First-principles data

Formula  Symmetry  System  Method  Result
NaScTiO₄  Pnma, orthorhombic  F(O) center  the study of a defect in HSE06 (on r²SCAN+rVV10's structures)  dopant donor level below the CBM (HSE06) 0.52 eV
tetragonal CsN₃(101) surface  -  -  r²SCAN+rVV10  surface energy γ 0.30 J m-2